Computed values

Q: What does HSE give for the (100) surface of ThRuSi3 (I4mm) (8.4 Å film)?
A: The work function Φ is 3.99 eV.

Task: estimate the GGA-PBEsol result for the (10-10) surface of TaRu5 (P-62m) (8.2 Å film).
Answer: work function Φ 4.61 eV

Task: estimate the DFT-LDA result for the (010) orthorhombic Zr2Ti3N5 surface (Immm, no. 71) (6.6 Å thick layer).
Answer: work function Φ 3.08 eV

Task: estimate the HSE result for a (101)-oriented film of Ag6Al (thickness ≈ 9 Å, indexed as {771} in the underlying cubic cell).
Answer: work function Φ 4.08 eV

Q: What does r²SCAN give for the (311) cubic Pd3In surface (Pm-3m, no. 221) (6.0 Å thick layer)?
A: The work function Φ is 4.50 eV.

Q: What does HSE give for the (010) surface of Hf3Se (Cmcm) (10.2 Å film)?
A: The work function Φ is 3.74 eV.

Task: estimate the GGA-PBEsol result for the (110) surface of CoPt2Ni (P4/mmm) (5.7 Å film).
Answer: work function Φ 5.34 eV

Task: estimate the HSEsol result for the (110) tetragonal Zr4WZn3 surface (P4/mmm, no. 123) (7.1 Å thick layer).
Answer: work function Φ 4.30 eV

Task: estimate the DFT-LDA result for the (100) tetragonal Zn2InAl2 surface (I4/mmm, no. 139) (9.9 Å thick layer).
Answer: work function Φ 4.58 eV

Q: What does DFT-LDA give for the (100) surface of Zr4Zn2S (C2/m) (8.9 Å film)?
A: The work function Φ is 3.01 eV.

Q: What does mBEEF give for the (11-20) hexagonal TaNb3C2N2 surface (P-6m2, no. 187) (7.5 Å thick layer)?
A: The work function Φ is 4.09 eV.

Q: What does HISS give for the (010) surface of Mg8Ag2In (Imm2) (14.2 Å film)?
A: The work function Φ is 3.63 eV.